DFT results

Q: What does Boltzmann transport at a constant relaxation time (r²SCAN's bands fitted to HSE06's, with spin-orbit coupling) give for CdAlSbSe (space group R3m) (temperature: 600, bands: hse06, doping: 19)?
A: The Seebeck coefficient at 600 K and a hole concentration of 10¹⁹ cm⁻³ in the constant relaxation time approximation is 283 μV K⁻¹, the hole conductivity effective mass at 600 K and a carrier concentration of 10¹⁹ cm⁻³ is 0.38 mₑ, the hole Fermi-surface complexity factor (carrier density 10¹⁹ cm⁻³, T = 600 K) is 1.3, the p-type power factor maximised over carrier concentration at 600 K for a 10 fs scattering time is 10.0 μW/(cm K²), the best-axis power factor S²σ at optimal hole doping at 600 K for a relaxation time of 10 fs is 14.2 μW/(cm K²) and the p-type power factor anisotropy at 600 K (best-axis peak over worst-axis value at the same doping) is 9.7.

Task: estimate the Boltzmann transport at a constant relaxation time (r²SCAN's bands fitted to HSE06's, with spin-orbit coupling) result for Cu3Au3Ta2Te8 (space group R3m) (temperature: 600, bands: hse06, doping: 19).
Answer: Seebeck coefficient at 600 K and a hole concentration of 10¹⁹ cm⁻³ in the constant relaxation time approximation 355 μV K⁻¹, hole conductivity effective mass at 600 K and a carrier concentration of 10¹⁹ cm⁻³ 0.52 mₑ, hole Fermi-surface complexity factor (carrier density 10¹⁹ cm⁻³, T = 600 K) 1.9, p-type power factor maximised over carrier concentration at 600 K for a 10 fs scattering time 18.2 μW/(cm K²), best-axis power factor S²σ at optimal hole doping at 600 K for a relaxation time of 10 fs 20.0 μW/(cm K²) and p-type power factor anisotropy at 600 K (best-axis peak over worst-axis value at the same doping) 1.4